First-principles data

Calculations on BiCaLi (P-62m, no. 189) with r2SCAN+rVV10 yield an average volume per atom of 26.1 Å³ per atom.